cubic columbium (Im3̄m), B_i at the pure edge dislocation, b = (1/2)⟨111⟩,, dislocation with b = 1/2⟨111⟩ lying along ⟨112⟩ in the (110) slip plane, defect–image distance 8.0 Å along the line by PBEsol -> nearest-neighbor distance of B at the dislocation core 2.25 angstrom, net charge of B at the dislocation core from Löwdin population analysis -0.79 e, lowest-energy site to core center distance 0.9 angstrom, percentage excess in Voronoi volume at its preferred site in the pristine core 1.2 %